With DFT (PBE), we obtain for MoN (P63/mmc) (remark: doubtful: it includes the strain energy of another functional's geometry) a formation energy of -0.39 eV per atom. When MoN (phase not stated) is measured, the formation enthalpy is -0.363 eV/atom.

With PET-OMat-S (machine-learned potential), we obtain for ordered PbSnTe0.5S0.5Se (P4/mmm, tetragonal) (3 + 3 superlattice) a formation energy of -0.43 eV per atom.